DFT results

MS-B86bl predicts that RuHfGe in P-6m2 has an energy of formation of -0.6 eV per atom.
HSE06 hybrid DFT predicts that CdAg6Ge in P4/mmm has an energy of formation of 0.0 eV per atom.